r2SCAN+rVV10 predicts that a silver interstitial defect in Cd3HgTe4 (P-43m) has a V(host + one Ag atom) − V(host) of 19.3 Å3 and a change in total cell magnetisation on addition of one silver atom of 0.00 μB.
r2SCAN+rVV10 predicts that a silver interstitial defect in MgIn2Te4 (magnesium indium telluride) (I-4) has a V(host + one Ag atom) − V(host) of 27.7 Å3 and a change in total cell magnetisation on addition of one silver atom of 0.00 μB.
r2SCAN+rVV10 gives interstitial Ag in In4ZrSe2S6 (R3m) a V(host + one Ag atom) − V(host) of 17.8 Å3 and a change in total cell magnetisation on addition of one silver atom of 0.00 μB.
r2SCAN+rVV10 gives a silver interstitial defect in In4Mg4SiTe12 (I-4) a V(host + one Ag atom) − V(host) of 32.8 Å3 and a change in total cell magnetisation on addition of one silver atom of 0.00 μB.